DFT results

r²SCAN with semicore states predicts that an O atom (bonded to 4 In at 2.19 to 2.34 Å) in amorphous indium gallium oxide with an atomic In:Ga ratio of 3:1 (pristine, quenched model 5) (remark: such values missed their lab check; a learned potential made the glass) has a quadrupole coupling C_Q of ¹⁷O of 3.53 MHz.